DFT results

Within r2SCAN+rVV10, HfCl4 adsorbed on a full inhibitor layer of (3-aminopropyl)triethoxysilane (bound by APTES + H* → SiC7H18NO2* + C2H6O; 1.4 per nm²) on a-SiO2 (4.1 OH/nm²) (1.45 nm² of surface per supercell) (remark: one patch of a glass that a learned potential made; the slab has a lower form) is found to have a shortest distance from the molecule's Hf to an inhibitor's O of 2.29 Å, a height of the precursor's Hf above the undisturbed layer's top heavy atom of 0.1 Å and a net Bader charge of the adsorbed molecule of -0.11 e.